DFT results

rev-vdW-DF2 run on reaction Al(N(CH3)2)Cl2* → Al(N(CH3)2)Cl* + Cl* on Al/Cu-terminated η2-CuAl(001) (axes b < c < a) finished: TS Al···Cl distance (bond cleavage) = 3.45 angstrom, rigid-slab imaginary frequency at the first-order saddle point, given as a positive number = 58 cm-1, Q_ads^TS (Bader, net) = -1.46 e, ZPVE correction to the forward barrier height = -0.02 eV
HSE06-D3(BJ)//r²SCAN+rVV10 with a ωB97M-V cluster correction run on dimerized silicon (100)-(2×1) with one Si–H bond per dimer atom, reaction Si-H* + LaCp3 → Si-La(C5H5)2* + CpH (ligand exchange on a hydrogen-ended surface), slab area 1.18 nm² per cell (remark: not checked against measurements) finished: energy of adsorption of the unreacted species (exothermic taken as negative) = -0.90 eV, reaction energy after byproduct desorption, relative to the separated reactants = 0.98 eV, energy of the adsorbed products relative to the separated reactants, prior to desorption = 0.35 eV, E_des of the gas-phase product = 0.63 eV
DFT-HSE06 run on O vacancy with added F near the interface of Al2O3 on InP(001) terminated by In, 0.1 Å into the amorphous Al2O3 from interface 1, the upper cation-terminated (001) face of InP against Al2O3 (remark: one site in one model) finished: net spin moment of the cell at charge -1 = 0.00 μB, d(F–Al), shortest bond of the F atom, q = -1 = 1.725 angstrom, IAO charge on the fluorine atom (q = -1) = -0.51 e
r²SCAN on HSE06 geometries run on diamond (carbon), Na on a lattice site (NaC), charge -1, spin 1, about C2v symmetry, nucleus: C with 3 C at 1.47 to 1.48 Å and 1 Na at 1.87 Å, with the most spin, mean of 2 alike finished: spin density integrated over the atom's Voronoi cell = 0.578 electrons
r²SCAN molecular dynamics run on pristine (110) facet of In0.5Ga0.5As, recoil ejection of As from the surface, As kicked along the outward surface normal with 7.593 eV, bonded by 2 As-Ga and 1 As-In bonds, 0.18 Å beneath the topmost atom, 1.46 nm² supercell, T = 0 K, single trajectory finished: perpendicular kinetic energy E_⊥ of As at 138.56 fs = 0.80 eV, perpendicular kinetic energy E_⊥ of As at 174.14 fs = 0.60 eV
HISS + one-dimensional multiphonon theory with HSE06 coupling run on calcium fluoride in Fm-3m, Y replacing Ca (YCa), total magnetic moment 0 μB for q = +1 and 1 μB for q = 0 (remark: one charge is never the lowest (negative U); from an extrapolated curve; other routes probably dominate; such values missed their lab check badly, and real capture can be far faster) finished: direct MPE electron capture cross section at 300 K (initial charge +1) = 7.6e-15 cm²
DFT-HSE06 run on Si on Ga's site with added H near the interface of Si3N4 on the polar faces of GaN, 5.9 Å into the GaN from its (0001) gallium-face interface with Si3N4 (interface 1) (remark: one site in one model) finished: net spin moment of the cell at charge 0 = 0.00 μB
DFT-PBEsol run on boron nitride in F-43m, Hf_i diffusion, path: the lowest for long-range travel, charge +4 (remark: not checked against measurements) finished: ΔP_min, lowest principal value of the transition-state elastic dipole tensor less the orientational average of the ground-state one (P > 0 for expansion) = -17.0 eV, middle eigenvalue of ΔP = P_saddle − ⟨P_ground state⟩, with ⟨ ⟩ the average over orientations (positive for lattice expansion) = 11.3 eV, ΔP_max, largest principal elastic dipole of the transition state after subtracting the orientation-averaged ground-state dipole (positive for dilatation of the crystal) = 28.9 eV